{"formula": "rhombohedral TaCa3O6", "sg": "R-3", "xc": "DFT-r2SCAN", "elastic modulus c15 [GPa]": 1.5}
{"formula": "orthorhombic CoNa2Se2", "sg": "Ibam", "xc": "DFT-r2SCAN", "elastic modulus c44 [GPa]": 11.9, "elastic modulus c55 [GPa]": 19.4, "elastic modulus c66 [GPa]": 13.1}
{"formula": "orthorhombic Al2Rb4S5", "sg": "Pna2_1", "xc": "r2SCAN+rVV10", "elastic modulus c11 [GPa]": 40.5, "elastic modulus c12 [GPa]": 18.4, "elastic modulus c13 [GPa]": 15.3, "elastic modulus c22 [GPa]": 41.3, "elastic modulus c23 [GPa]": 17.7, "elastic modulus c33 [GPa]": 52.2}
{"formula": "monoclinic FeCuNa2F7", "sg": "Cc", "xc": "r2SCAN+U", "elastic modulus c11 [GPa]": 122, "elastic modulus c12 [GPa]": 41.5, "elastic modulus c13 [GPa]": 45.8, "elastic modulus c22 [GPa]": 70.9, "elastic modulus c23 [GPa]": 34.3, "elastic modulus c33 [GPa]": 103}
{"formula": "monoclinic MoOCl3 (molybdenum oxytrichloride)", "sg": "P2_1/c", "xc": "r2SCAN+U+rVV10", "elastic modulus c46 [GPa]": -2.2}
{"formula": "orthorhombic Al2Mg5", "sg": "Ibam", "xc": "DFT-r2SCAN", "elastic modulus c44 [GPa]": 25.3, "elastic modulus c55 [GPa]": 31.0, "elastic modulus c66 [GPa]": 22.7}
{"formula": "tetragonal Pt2VTi", "sg": "P4/mmm", "xc": "DFT-r2SCAN", "elastic modulus c11 [GPa]": 295, "elastic modulus c12 [GPa]": 182, "elastic modulus c13 [GPa]": 152, "elastic modulus c33 [GPa]": 387, "elastic modulus c44 [GPa]": 137, "elastic modulus c66 [GPa]": 186}
{"formula": "CdCl2-type nickel(II) iodide", "xc": "r2SCAN+U+rVV10", "elastic modulus c11 [GPa]": 77.0, "elastic modulus c12 [GPa]": 20.5, "elastic modulus c13 [GPa]": 7.0, "elastic modulus c33 [GPa]": 26.9, "elastic modulus c44 [GPa]": 7.2, "elastic modulus c14 [GPa]": -2.2}